Calculated properties

crystal; space group; case; functional; remark; result
Ag2CuSnSe4; No. 82; neutral antisite Cu on the Sn sublattice (CuSn), 32 atoms/cell; DFT (r2SCAN); -; "mean outward relaxation of the nearest neighbours around the defect -0.201 Å; maximum change in position of a host atom 0.205 Å"
(1 0 0) TiVC surface; No. 119; 8.2 Å thick; r2SCAN+rVV10; -; surface energy 2.38 J/m2
FrAsH; C2/m; -; DFT-PBEsol; doubtful: the gap is so narrow that the bands may be inverted; hole conductivity effective mass (directional harmonic mean) 0.513 m₀
Sr2Ni4Ga3Sn; No. 21; substitutional Fe impurity at the Ni site (FeNi) (site 2 of 3), substituted fraction x = 1/12; hybrid DFT (HSE06); doubtful; total magnetic moment per cell 5.882 Bohr magnetons
Fe2CoAl; F-43m; -; DFT (r2SCAN); doubtful; B0 165 GPa
Zr2C (dizirconium carbide); -; (001) film, ~9 Å thick, outermost Zr replaced by Ti; DFT-PBEsol; -; work function Φ 3.76 eV
Hf3Zr3Ti2N8; No. 8; neutral Ti monovacancy (VTi) (site 2 of 2), 48-atom host supercell, chemical potentials taken from the elemental phases; PET-OMat-S (machine-learned potential); -; ΔEf 2.40 eV
Hf3W3C4Si2; No. 156; neutral Hf monovacancy (VHf) (site 3 of 3), 48-atom host supercell, chemical potentials taken from the elemental phases; r2SCAN+SOC; doubtful: it includes the strain energy of another functional's geometry; ΔEf 6.10 eV